When I2O4Pb3Se (Amm2, No. 38) is calculated with DFT-PBEsol, the elastic Debye temperature is 199.1 K.
We ran DFT-PBEsol on BiO8SbSc2 (Cmmm, No. 65) and found that its elastic Debye temperature is 525.1 K.
We ran PET-MAD-S 1.6 (machine-learned potential) on AsIn6P5 (C222, No. 21) and found that its elastic Debye temperature is 272.2 K.
When AlBi3Ga3P (Pmm2, No. 25) is calculated with DFT-PBEsol, the elastic Debye temperature is 209.1 K.
When SrMgPCl (P3m1) is calculated with DFT-PBEsol, the elastic Debye temperature is 308.9 K.
We ran DFT-PBEsol on O3SnZn (R32, No. 155) and found that its elastic Debye temperature is 428.6 K.
When Ba3SSe2 (P-3m1) is calculated with DFT-PBEsol, the elastic Debye temperature is 224.9 K.
When AlMo5 (Cmmm, No. 65) is calculated with DFT-PBEsol, the elastic Debye temperature is 434.1 K.